Simulation summary

gas-phase reaction Si(OMe)4 + HF → SiF(OMe)3 + MeOH by ωB97M(2)//PBE0-D3(BJ) (remark: not checked against measurements; the barrier from the reactants' complex may be much higher) => Δ‡H (one step, 298 K, from separated reactants) 55.7 kJ/mol